Calculated properties

* Ag_ad on free-standing ML 2H-WS$_{2}$: rev-vdW-DF2 (remark: such values missed their lab check) (+/0) level relative to the valence band maximum 0.67 eV, (+/0) level's depth below the conduction band minimum 1.20 eV, ε(+1/0) − E$_{vac}$ -5.26 eV, (0/-) level relative to the valence band maximum 1.97 eV, (0/-) level's depth below the conduction band minimum -0.11 eV, ε(0/-1) − E$_{vac}$ -3.95 eV
* GeSi3 (space group P-4m2), La on Ge's site, an ordered alloy: r2SCAN with HSE06 band edges (remark: less sure for a partly filled d or f shell; a charge may not be stable; this method missed its lab check) (+/0) level relative to the valence band maximum 0.48 eV, (+/0) level's depth below the conduction band minimum 0.44 eV, (0/-) level relative to the valence band maximum 0.49 eV, (0/-) level's depth below the conduction band minimum 0.44 eV
* LiNbO3-type LiTaO$_{3}$, substitutional arsenic on the tantalum site: DFT-HSE06 (remark: the host's gap is unsure) (+/0) level relative to the valence band maximum 0.88 eV, (+/0) level's depth below the conduction band minimum 4.60 eV, (0/2-) level relative to the valence band maximum 3.78 eV, (0/2-) level's depth below the conduction band minimum 1.71 eV
* B-Ta$_{2}$O$_{5}$ (space group C2/c, monoclinic), substitutional titanium on the tantalum site: r2SCAN with HSE06 band edges (remark: less sure for a partly filled d or f shell; the host's gap is unsure; this method missed its lab check) (-/2-) level relative to the valence band maximum 4.38 eV, (-/2-) level's depth below the conduction band minimum 0.36 eV
* wurtzite ZnO, substitutional carbon on the oxygen site: r2SCAN with HSE06 band edges (remark: the host's gap may be too narrow) (+/0) level relative to the valence band maximum 1.35 eV, (+/0) level's depth below the conduction band minimum 1.19 eV, (0/-) level relative to the valence band maximum 2.20 eV, (0/-) level's depth below the conduction band minimum 0.34 eV
* diamond cubic Si, silver substitutional paired with hydrogen in an interstitial position, spin magnetic moments of 2 and 1 μB in charge states 0 and -1, respectively: DFT-HSE06 (remark: the spin is unsure) (0/-) level relative to the valence band maximum 0.76 eV, (0/-) level's depth below the conduction band minimum 0.38 eV
* BN (space group F-43m), C on N's site, in its lowest form at each charge: DFT-HSE06 (remark: not checked against measurements) (0/-) level relative to the valence band maximum 0.99 eV, pressure coefficient of the (0/-1) transition level relative to the valence band maximum 0 meV/GPa, pressure coefficient of the (0/-1) transition level relative to the conduction band, as depth below the CBM 3 meV/GPa
* interstitial O in amorphous Ga-Zn-O with an Ga/Zn atomic ratio of 1/5, site where the 0 charge state forms a peroxide anion, each O coordinated to two Zn, at 1.93 and 2.08 Å for one O and 1.94 and 1.98 Å for the other: HSE06 (relaxed in HSE06) (remark: a learned potential made the glass; not checked against measurements, and a related check on crystals missed; one site in one model; includes a lasting rearrangement of the glass) (0/2-) level relative to the valence band maximum 1.32 eV
* GaAl7N8 (space group Cm), Be on Ga's site, an ordered alloy: DFT-HSE06 (remark: the host's gap may be too narrow; not checked against measurements) (0/-) level relative to the valence band maximum 1.03 eV, (0/-) level's depth below the conduction band minimum 4.20 eV
* beta-Si3N4 (space group P63/m), B on Si's site next to O on N's site, in its lowest form at each charge: DFT-r2SCAN (remark: the pair may not be bound; its two charges lie on unlike sites or axes; not checked against measurements) (0/2-) level relative to the valence band maximum 4.48 eV, pressure coefficient of the (0/-2) transition level relative to the valence band maximum 0 meV/GPa, pressure coefficient of the (0/-2) transition level relative to the conduction band, as depth below the CBM 15 meV/GPa
* interstitial Li inside the layer in free-standing monolayer 2H-MoTe2: r2SCAN+rVV10 (remark: such values missed their lab check) (-/2-) level relative to the valence band maximum 1.65 eV, (-/2-) level's depth below the conduction band minimum -0.48 eV, ε(-1/-2) − E$_{vac}$ -3.42 eV
* monoclinic InGaZnO$_{4}$ (space group P2/m, monoclinic), substitutional nitrogen on the oxygen site paired with the oxygen vacancy, cation-ordered cell, pair of O sites: 2 Ga + 2 Zn neighbours, average bond length 1.99 Å, and 2 Ga + 2 Zn neighbours, average bond length 1.99 Å, M = 1 μB at charge +2, M = 0 μB at charge +1, metastable structure in charge state +2: DD-r2SCAN (remark: the pair isn't bound at some charges) (2+/+) level relative to the valence band maximum 1.24 eV, (2+/+) level's depth below the conduction band minimum 2.84 eV